{"formula": "CoNiAs2", "sg": "Pnnm", "case": "(001) surface, 7.2 Å film", "xc": "PBE", "electronic density of states near the Fermi level (within about 0.4 eV) [states/eV per atom]": 0.670}
{"formula": "NiAs-type SnCu", "sg": "P63/mmc", "xc": "r2SCAN+D3(BJ)-ATM", "electronic density of states near the Fermi level (within about 0.4 eV) [states/eV per atom]": 0.283}
{"formula": "Ta3CN2", "sg": "R32, #155", "case": "neutral nitrogen vacancy, 24 atoms per supercell", "xc": "revTPSS", "electronic density of states near the Fermi level (within about 0.4 eV) [states/eV per atom]": 0.422}
{"formula": "ZrNi4As2", "sg": "P42/mnm, #136", "xc": "PBE", "electronic density of states near the Fermi level (within about 0.4 eV) [states/eV per atom]": 0.728}
{"formula": "GeSb2Te4", "sg": "R-3m", "case": "Al substituting for Ge, 1 in 4", "xc": "PBE", "electronic density of states near the Fermi level (within about 0.4 eV) [states/eV per atom]": 0.447}
{"formula": "Hf5Ga3", "sg": "P63/mcm, #193", "case": "neutral native gallium interstitial, 32 atoms per supercell", "xc": "MS2", "remark": "doubtful: the average over energy may be far from the value at the Fermi level itself, and can even change the other way", "electronic density of states near the Fermi level (within about 0.4 eV) [states/eV per atom]": 0.751}
{"formula": "Si4GeC3", "sg": "P-43m, #215", "xc": "TPSS", "remark": "doubtful", "electronic density of states near the Fermi level (within about 0.4 eV) [states/eV per atom]": 0.115}
{"formula": "Ga3NAs2", "sg": "P3m1, #156", "xc": "rSCAN", "electronic density of states near the Fermi level (within about 0.4 eV) [states/eV per atom]": 0.082}
{"formula": "TaWS3Se", "sg": "P3m1, #156", "case": "arsenic on the selenium site, 1 of 4 replaced", "xc": "r2SCAN+D3(BJ)", "electronic density of states near the Fermi level (within about 0.4 eV) [states/eV per atom]": 0.497}
{"formula": "Ti3Ni4", "sg": "R-3, #148", "xc": "PBEsol", "electronic density of states near the Fermi level (within about 0.4 eV) [states/eV per atom]": 0.906}
{"formula": "TaW2C3", "sg": "Pm, #6", "xc": "r²SCAN", "electronic density of states near the Fermi level (within about 0.4 eV) [states/eV per atom]": 0.445}
{"formula": "PdPtCd4Zn2", "sg": "Pmm2", "case": "neutral Pd-on-Zn antisite (next to 8 Cd, 2 Pt and 2 Zn), 32-atom cell", "xc": "PBE", "electronic density of states near the Fermi level (within about 0.4 eV) [states/eV per atom]": 0.342}
{"formula": "PtSn4", "sg": "C2/c, #15", "xc": "PBE", "electronic density of states near the Fermi level (within about 0.4 eV) [states/eV per atom]": 0.357}
{"formula": "C14 ScOs2", "case": "hafnium on the scandium site, 1 of 12 replaced", "xc": "r²SCAN", "electronic density of states near the Fermi level (within about 0.4 eV) [states/eV per atom]": 0.850}
{"formula": "Zr3NbC4", "sg": "R-3m", "case": "neutral C vacancy (next to 3 Nb and 3 Zr), 32-atom cell", "xc": "PBEsol", "electronic density of states near the Fermi level (within about 0.4 eV) [states/eV per atom]": 0.259}
{"formula": "Si4CGe3", "sg": "Amm2, #38", "case": "neutral carbon-on-silicon antisite (next to 4 Ge), 32 atoms per supercell", "xc": "LDA", "electronic density of states near the Fermi level (within about 0.4 eV) [states/eV per atom]": 0.108}
{"formula": "Be12Ta", "sg": "C2/m, #12", "case": "neutral beryllium vacancy (12-fold site), 26 atoms per supercell", "xc": "PBE", "electronic density of states near the Fermi level (within about 0.4 eV) [states/eV per atom]": 0.193}
{"formula": "B19 TiPt", "sg": "Pmma, #51", "case": "neutral titanium vacancy, 32 atoms per supercell", "xc": "rev-vdW-DF2", "electronic density of states near the Fermi level (within about 0.4 eV) [states/eV per atom]": 0.994}
{"formula": "niobium disilicide", "sg": "P3212, #153", "case": "neutral oxygen interstitial defect, 27 atoms per supercell", "xc": "PBE", "electronic density of states near the Fermi level (within about 0.4 eV) [states/eV per atom]": 0.290}
{"formula": "Li2AuAlAs2", "sg": "R3m, #160", "xc": "revPBE+D3(BJ)", "electronic density of states near the Fermi level (within about 0.4 eV) [states/eV per atom]": 0.124}
{"formula": "MnPd2", "sg": "Pnma, #62", "xc": "PBEsol", "electronic density of states near the Fermi level (within about 0.4 eV) [states/eV per atom]": 0.549, "maximum spin magnetic moment on a single atom [μB]": 3.736, "observed": "ordered moment = 4 μB (orthorhombic, powder, for Mn, sample with 32 at% Mn, neutron diffraction)"}
{"formula": "GaAlNSb", "sg": "P2221, #17", "xc": "PBEsol", "electronic density of states near the Fermi level (within about 0.4 eV) [states/eV per atom]": 0.394, "maximum zone-centre phonon frequency ω_max of the modelled cell [1/cm]": 639.0}
{"formula": "TaNbCN", "sg": "P3m1, #156", "case": "selenium on the nitrogen site, 11.1% Se-doped", "xc": "r²SCAN", "electronic density of states near the Fermi level (within about 0.4 eV) [states/eV per atom]": 0.463}
{"formula": "V2TaMoC4", "sg": "C2/m", "case": "neutral Mo vacancy, 32-atom cell", "xc": "r2SCAN+D3(BJ)+SOC", "electronic density of states near the Fermi level (within about 0.4 eV) [states/eV per atom]": 0.411}
{"formula": "ScSbSe2Te", "sg": "R3m", "xc": "optB88-vdW", "electronic density of states near the Fermi level (within about 0.4 eV) [states/eV per atom]": 0.193}
{"formula": "HfZr2N3", "sg": "I4/mmm, #139", "case": "neutral hafnium vacancy, 30 atoms per supercell", "xc": "LDA", "electronic density of states near the Fermi level (within about 0.4 eV) [states/eV per atom]": 0.265}
{"formula": "Hf2TeSe3", "sg": "P-3m1", "xc": "r2SCAN+rVV10", "electronic density of states near the Fermi level (within about 0.4 eV) [states/eV per atom]": 0.096}
{"formula": "WTi3O8", "sg": "Cmmm", "xc": "PBEsol", "remark": "doubtful", "electronic density of states near the Fermi level (within about 0.4 eV) [states/eV per atom]": 0.486}
{"formula": "ordered NbS0.75Se1.25", "sg": "P3m1, #156", "case": "arsenic on the selenium site (site 5 of 5), 1 of 15 replaced", "xc": "PBE+D3(BJ)", "electronic density of states near the Fermi level (within about 0.4 eV) [states/eV per atom]": 0.719}
{"formula": "Ge3Sb2Se6", "sg": "Cm, #8", "case": "silicon on the antimony site (site 1 of 2), 1 of 6 replaced", "xc": "rVV10", "electronic density of states near the Fermi level (within about 0.4 eV) [states/eV per atom]": 0.149}
{"formula": "AlB2-type titanium diboride", "sg": "P6/mmm, #191", "case": "molybdenum on the titanium site, 1 of 8 replaced", "xc": "PBEsol", "electronic density of states near the Fermi level (within about 0.4 eV) [states/eV per atom]": 0.209}
{"formula": "NiAs-type nickel sulphide", "xc": "PBEsol", "electronic density of states near the Fermi level (within about 0.4 eV) [states/eV per atom]": 0.701}